Ag1 Cu2 Y3 (P4/mmm) / r²SCAN / mean atomic volume: 21.8 Å^3/atom